Computed values

Measurements on InAs (F-43m) find a surface energy of 0.43 J/m² (single crystal, (110) face, indentation). We ran r²SCAN on rock-salt indium monoarsenide(311) surface (Fm-3m) and found that its E$_{surf}$ is 0.5 J m⁻².